Simulation summary

[AM05] CuBaGe2 (R-3m), lattice parameters set to BaPdGe2 values: Fermi-surface average of vF = 5.603 10⁵ m/s
[r2SCAN meta-GGA] CdPd2Pt (P4/mmm) (remark: doubtful): Fermi-surface average of vF = 3.746 10⁵ m/s
[DFT (PBEsol)] RhYC2 (Amm2), -1% uniaxial strain parallel to [010] (remark: doubtful): Fermi-surface average of vF = 3.513 10⁵ m/s
[DFT (PBEsol)] AuCu (Pm-3m) (remark: doubtful): Fermi-surface average of vF = 10.91 10⁵ m/s